First-principles data

With DFT (r2SCAN), we obtain for a neutral Sr vacancy in SrPd2InSi [P4/nmm] (30-atom cell) a density of states within about 0.4 eV of the Fermi energy of 0.484 states/eV per atom.

Calculations on Al4Zr2C5 [R-3m] with DFT-PBEsol yield a density of states within about 0.4 eV of the Fermi energy of 0.173 states/eV per atom.